Computed values

We ran SG4 on Pt<sub>5</sub>Ag<sub>6</sub> (#8) and found that its N(E) within ~0.4 eV of E<sub>F</sub> is 0.575 states/eV per atom.

When a P<sub>S</sub> center in Ag<sub>3</sub>GeS<sub>4</sub> (#121) (site fraction 1/16) is calculated with HSE06, the N(E) within ~0.4 eV of E<sub>F</sub> is 0.440 states/eV per atom.